Calculated properties

RbAgTe (P6_3/mmc) by r2SCAN+rVV10 → valence-band separation E_v1 − E_v2 0.00 eV
Sr5Nb4O15 (P-3m1) by r²SCAN → valence-band separation E_v1 − E_v2 0.00 eV
SrMgB12 (P4/mmm) by r²SCAN → valence-band separation E_v1 − E_v2 0.11 eV
LaAlGe2O7 (P21/c) by r²SCAN → valence-band separation E_v1 − E_v2 0.00 eV
Ca3Ga2P4 (Pnnm) by r²SCAN → valence-band separation E_v1 − E_v2 0.00 eV
AgAs2 (P2_1/c) by r²SCAN → valence-band separation E_v1 − E_v2 0.79 eV
LaAgSe2 (Pm) by r2SCAN+rVV10 → valence-band separation E_v1 − E_v2 0.95 eV
SrBi2OsO8 (Cmmm) by r²SCAN → valence-band separation E_v1 − E_v2 0.54 eV
Sn4SiTe6 (Cc) by r2SCAN+rVV10 → valence-band separation E_v1 − E_v2 0.01 eV
AcPdBr (P-3m1) by r2SCAN+rVV10 → valence-band separation E_v1 − E_v2 1.34 eV
SrY2Te4 (P2/m) by r2SCAN+rVV10 → valence-band separation E_v1 − E_v2 0.00 eV
Tl3PrY2Te6 (C2/m) by r2SCAN+rVV10 → valence-band separation E_v1 − E_v2 0.91 eV